Simulation summary

Calculations on B on Ga's site in ZnInGaO4 in R3m (ordered model, neutral, averaged over directions) with HSE06 (partly with r2SCAN force constants) + T-matrix and Boltzmann transport (remark: the same calculation in r2SCAN missed its lab check; the real, disordered material conducts heat much less well) yield a n_defect for a 10% reduction in κL at room temperature of 4.9e+19 cm^-3 and a n_defect for a 50% reduction in κL at room temperature of 9.4e+20 cm^-3.